DFT results

Formula	Symmetry	Functional	Remark	Energy of mixing from PdAu5 and CuAu5 in the Cmmm structure [meV/atom]
CuPdAu10 intermetallic	C2/m, no. 12	DFT-r2SCAN	doubtful: it includes the strain energy of another functional's geometry	6.667